Within rVV10, Ti₄SnGeAs₂Te₄ (I4̄2m, no. 121) is found to have a volume per atom of 21.4 Å^3/atom.

BaMg₂Pb₃S₆ (C2/m, no. 12) was studied in r²SCAN, where its volume per atom equals 24.8 Å^3/atom.

InGa₂Sn (Fm3̄m, no. 225) was studied in AM05 (remark: doubtful), where its density of states within about 0.2 eV of the Fermi energy equals 0.385 states/eV per atom.

Within BEEF-vdW, SrCaAuSb (F4̄3m, no. 216) is found to have a bulk modulus K of 37 GPa.

Zr₂AuGa (I4/mmm, no. 139) was studied in PET-OMat-S (machine-learned potential), where its bulk modulus K equals 117 GPa.

Within r²SCAN, SrAuZnSi₂ (F222, no. 22) is found to have a computed band gap of 0.00 eV.

Within MACE-MPA-0 (machine-learned potential), RhPt₅ (Cmmm, no. 65) (+3% biaxial strain parallel to (010)) is found to have a volume per atom of 15.7 Å^3/atom.

Within PBEsol, Ag₂Si (R3̄m, no. 166) is found to have a ΔE_f of 0.15 eV per atom.

Within PET-OMat-S (machine-learned potential), kotulskite (PdTe) (-2.25% [0001] uniaxial strain) is found to have a minimum optical phonon frequency ω_min at the Γ point (imaginary modes negative) of 62.64 1/cm.

HfMoSi₄C₆ (Pmm2, no. 25) was studied in PBEsol, where its θ_D from the mean sound velocity equals 538.7 K.

V₅Al (Cmmm, no. 65) was studied in PBEsol (remark: without LO-TO splitting), where its top zone-centre optical mode equals 390 1/cm.

SrGeNb₂O₈ (C2/m, no. 12) (-2% biaxial strain parallel to (001)) was studied in PET-OMAD-S (machine-learned potential), where its minimum optical phonon frequency ω_min at the Γ point (imaginary modes negative) equals 45.48 1/cm.

Within HSEsol, Zr₄LiZn₃ (P4/mmm, no. 123) is found to have a density of states within about 0.2 eV of the Fermi energy of 0.543 states/eV per atom.

LiInSSe (I2₁2₁2₁, no. 24) (-1.5% [100] uniaxial strain) was studied in HISS, where its computed minimum direct energy gap equals 3.283 eV.

Within WC, SrCaAuBi (F4̄3m, no. 216) (remark: doubtful: the gap is so narrow that the bands may be inverted) is found to have an effective mass of electrons of 0.42 m₀.

Within rVV10, SnTi2Te6 (P-31m) is found to have a volume per atom of 30.4 Å^3/atom.